{"compound": "Ru3CoAl4", "space_group": "P4/mmm", "method": "r2SCAN", "cell length a [angstrom]": 2.950, "length of lattice vector c [angstrom]": 11.78}
{"compound": "2H-MoSe2", "system": "hafnium on the molybdenum site, 1 in 8", "method": "r²SCAN+D3(BJ)", "cell length a [angstrom]": 3.348, "length of lattice vector c [angstrom]": 12.88, "average nearest-neighbor distance at the 6-coordinate dopant site [angstrom]": 2.602, "volumetric strain based on volume per atom [%]": 1.833}
{"compound": "Sc3MnNi2", "space_group": "P4/mmm", "method": "r2SCAN", "cell length a [angstrom]": 3.202, "length of lattice vector c [angstrom]": 9.770, "calculated density [g cm⁻³]": 5.093, "avg. NN distance rNN [angstrom]": 2.763, "minimum atomic pair distance r_min [angstrom]": 2.731}
{"compound": "half-Heusler VRuSb", "space_group": "F-43m", "system": "Ir substituting for Ru, 1 in 8", "method": "r2SCAN", "cell length a [angstrom]": 6.012, "average nearest-neighbor distance at the 8-coordinate dopant site [angstrom]": 2.624, "volumetric strain based on volume per atom [%]": 0.250}
{"compound": "Hf2TaS4Te2", "space_group": "P3m1", "system": "V substituting for Ta, 1 in 4", "method": "rVV10", "cell length a [angstrom]": 3.686, "length of lattice vector c [angstrom]": 18.68, "average nearest-neighbor distance at the 3-coordinate dopant site [angstrom]": 2.488, "volumetric strain based on volume per atom [%]": 0.249}
{"compound": "ordered Sn0.375Ge0.375Si0.25", "space_group": "Pmm2", "method": "r2SCAN", "cell length a [angstrom]": 4.186, "cell length b [angstrom]": 4.224, "length of lattice vector c [angstrom]": 11.97}
{"compound": "Mg3MoN4", "space_group": "Pmn21", "system": "S substituting for N (site 3 of 3), 1 in 16", "method": "r2SCAN", "cell length a [angstrom]": 6.789, "cell length b [angstrom]": 5.895, "length of lattice vector c [angstrom]": 5.298, "average nearest-neighbor distance at the 4-coordinate dopant site [angstrom]": 2.382, "volumetric strain based on volume per atom [%]": 3.926}
{"compound": "HfSiO4", "space_group": "I41/amd", "system": "Cd substituting for Si, 1 in 6", "method": "r2SCAN", "cell length a [angstrom]": 6.612, "length of lattice vector c [angstrom]": 6.069, "average nearest-neighbor distance at the 4-coordinate dopant site [angstrom]": 2.135, "volumetric strain based on volume per atom [%]": 3.477}
{"compound": "SnGe7", "space_group": "C2/m", "system": "In substituting for Sn, 1 in 4", "method": "r2SCAN", "cell length a [angstrom]": 14.21, "cell length b [angstrom]": 8.177, "length of lattice vector c [angstrom]": 7.102, "average nearest-neighbor distance at the 4-coordinate dopant site [angstrom]": 2.589, "volumetric strain based on volume per atom [%]": -0.042}
{"compound": "InAl2As3", "space_group": "P1", "method": "r2SCAN", "cell length a [angstrom]": 4.112, "cell length b [angstrom]": 7.130, "length of lattice vector c [angstrom]": 10.88}
{"compound": "NbWMoCu", "space_group": "F-43m", "system": "palladium on the copper site, 1 in 8", "method": "r2SCAN", "cell length a [angstrom]": 6.294, "average nearest-neighbor distance at the 8-coordinate dopant site [angstrom]": 2.750, "volumetric strain based on volume per atom [%]": 0.448}
{"compound": "LaPdGeN", "space_group": "P4/nmm", "method": "r2SCAN", "cell length a [angstrom]": 3.982, "length of lattice vector c [angstrom]": 8.863, "calculated density [g cm⁻³]": 7.844, "avg. NN distance rNN [angstrom]": 2.157, "minimum atomic pair distance r_min [angstrom]": 1.890}
{"compound": "RhBi4", "space_group": "P4/nbm", "method": "r2SCAN", "cell length a [angstrom]": 6.678, "length of lattice vector c [angstrom]": 6.153, "calculated density [g cm⁻³]": 11.36, "avg. NN distance rNN [angstrom]": 2.889, "minimum atomic pair distance r_min [angstrom]": 2.889, "measured": "RhBi4 (phase not stated): density 11.02 g/cm³ (powder, 293 K, annealed at 250 C, immersion in CCl4)"}
{"compound": "Pt3Si", "space_group": "Pnma", "method": "r2SCAN", "cell length a [angstrom]": 5.660, "cell length b [angstrom]": 7.572, "length of lattice vector c [angstrom]": 5.539}
{"compound": "Y2Ni4ZnAs3", "space_group": "P-4m2", "method": "r2SCAN", "cell length a [angstrom]": 3.997, "length of lattice vector c [angstrom]": 9.731}
{"compound": "NiAs-type MgTe", "space_group": "P63/mmc", "system": "strontium on the magnesium site, 1 in 24", "method": "r2SCAN", "cell length a [angstrom]": 4.225, "length of lattice vector c [angstrom]": 6.929, "average nearest-neighbor distance at the 6-coordinate dopant site [angstrom]": 3.166, "volumetric strain based on volume per atom [%]": 2.008}
{"compound": "ordered Cs0.5Rb0.5Au", "space_group": "Amm2", "method": "r2SCAN", "cell length a [angstrom]": 4.943, "cell length b [angstrom]": 4.933, "length of lattice vector c [angstrom]": 12.53, "calculated density [g cm⁻³]": 6.655, "avg. NN distance rNN [angstrom]": 3.231, "minimum atomic pair distance r_min [angstrom]": 2.920}
{"compound": "Ca5As4P4", "space_group": "C2/m", "method": "HSE06", "cell length a [angstrom]": 7.050, "cell length b [angstrom]": 12.20, "length of lattice vector c [angstrom]": 7.638, "calculated density [g cm⁻³]": 3.325, "avg. NN distance rNN [angstrom]": 2.503, "∠(a, c) of the conventional cell [degrees]": 108.4}
{"compound": "tavorite-type LiCoSO4F", "method": "r2SCAN", "cell length a [angstrom]": 5.160, "cell length b [angstrom]": 5.412, "length of lattice vector c [angstrom]": 7.197}
{"compound": "K2VCl3F", "space_group": "Immm", "method": "HSE06", "remark": "not the ground state", "cell length a [angstrom]": 4.159, "cell length b [angstrom]": 5.001, "length of lattice vector c [angstrom]": 16.10}
{"compound": "CaYRh4Ge4", "space_group": "P4/mmm", "method": "r2SCAN", "cell length a [angstrom]": 4.128, "length of lattice vector c [angstrom]": 10.34}
{"compound": "Zr3Ru4Ga", "space_group": "R-3m", "system": "tin on the gallium site, 1 in 4", "method": "r2SCAN", "cell length a [angstrom]": 4.534, "length of lattice vector c [angstrom]": 22.25, "average nearest-neighbor distance at the 14-coordinate dopant site [angstrom]": 2.962, "volumetric strain based on volume per atom [%]": 1.084}
{"compound": "Mg2Pb3S3Se2", "space_group": "C2/m", "system": "bromine on the sulfur site (next to 3 Mg and 3 Pb), 1 in 9", "method": "r2SCAN", "cell length a [angstrom]": 7.056, "cell length b [angstrom]": 4.010, "length of lattice vector c [angstrom]": 17.46, "average nearest-neighbor distance at the 6-coordinate dopant site [angstrom]": 3.066, "volumetric strain based on volume per atom [%]": 1.783}
{"compound": "2H-NbS2", "space_group": "P63/mmc", "system": "Ge substituting for Nb, 1 in 8", "method": "r²SCAN+D3(BJ)", "cell length a [angstrom]": 3.358, "length of lattice vector c [angstrom]": 11.98, "average nearest-neighbor distance at the 6-coordinate dopant site [angstrom]": 2.515, "volumetric strain based on volume per atom [%]": 1.742}